At the PBEsol on HSE06 geometries level, the (Zr_Al + v_Al) complex in wurtzite aluminum nitride (space group #186) (charge -1, spin 1/2, about C1 symmetry, nucleus: Al with 4 N at 1.86 to 1.89 Å, 1.89 Å from the atom with the most spin) (remark: the sign means little, as η is near 1) shows a ²⁷Al CQ of -4.03 MHz.
At the hybrid DFT (HSE06) level, the (Ga_Al + Cu_i) complex in α-alumina (space group #167) (charge +3, spin 1, about C1 symmetry, nucleus: Al with 6 O at 1.80 to 1.99 Å and 1 Cu at 2.28 Å, 2.28 Å from the atom with the most spin) shows a ²⁷Al CQ of -0.76 MHz, an asymmetry parameter η of 0.27, a site spin magnetisation (Voronoi-cell integration) of -0.007 electrons, a s-projected spin magnetization within the atom's PAW sphere of -0.001 electrons, a l = 1 component of the spin population in the atom's PAW sphere of -0.002 electrons and a d-orbital spin population in the atom's PAW sphere of -0.001 electrons.